When fluorinated rutile SnO2(110), with 4.7 terminal F and 4.7 bridging F per nm², after adsorbing 1.6 HF per nm² (1.29 nm² cell) is calculated with r²SCAN+rVV10 (remark: from a provisional projection; sensitive to the slab's thickness), the bond-averaged H-F ICOHP for added H atoms with F coordination number 1 is -9.24 eV and the mean H-F bond order (ICOBI) for added H bonded to 1 F is 0.66.